First-principles data

Calculations on ScGe2SbSe5 in Cm with HSE yield an average nearest-neighbor distance around Se (CN = 4) of 2.763 Å.